1. amorphous SiO$_{2}$ with a surface OH density of 4.1 nm⁻², band of the bend of OH bonded to Si (mixed with the Si-O stretch of OH bonded to Si; the 2nd highest in wavenumber of 3 such; 2 modes per cell), 1.5 nm² cell: DFT-PBEsol (remark: such values missed their lab check in r2SCAN+rVV10; one small patch, and a learned potential made the glass) intensity-weighted band center in the harmonic approximation 983 cm^-1